First-principles data

Crystal & Symmetry & Functional & V/N [Å3/atom] \\
\hline
CaMgSn2O6 & R3 & DFT (r2SCAN) & 12.2 \\
ordered Hf0.5Zr0.5F4 & P-4 & DFT (r2SCAN) & 10.9 \\